DFT results

Compound, Case, Method, Remark, Quadrupole coupling C_Q of ⁷¹Ga [MHz]
InGaZnO4 in the amorphous phase, "Ga atom (bonded to 5 O at 1.83 to 2.11 Å), sample 6, generated by quenching, no defect introduced", LAK on r2SCAN geometries, such values missed their lab check; a learned potential made the glass, -25.6